DFT results

G₀W₀@PBEsol gives TiNiPt2 (space group P4/mmm) (start: PBEsol) a G0W0/PBEsol hot-electron lifetime at 2 eV of 3.0 fs, an electron IMFP at 2 eV from PBEsol-based G0W0 of 1.6 nm, an inelastic lifetime τ of 2 eV holes from PBEsol-based G0W0 of 6.1 fs, a hole inelastic mean free path at 2 eV (G0W0 on top of PBEsol) of 1.6 nm and an electron IMFP at 5 eV from PBEsol-based G0W0 of 1.1 nm.

G₀W₀@PBEsol predicts that trigonal Ag3Zn5Al3 (space group P3m1) (start: PBEsol) has a G0W0/PBEsol hot-electron lifetime at 2 eV of 17.0 fs, an electron IMFP at 2 eV from PBEsol-based G0W0 of 16.6 nm, an inelastic lifetime τ of 2 eV holes from PBEsol-based G0W0 of 11.8 fs, a hole inelastic mean free path at 2 eV (G0W0 on top of PBEsol) of 11.5 nm and an electron IMFP at 5 eV from PBEsol-based G0W0 of 3.9 nm.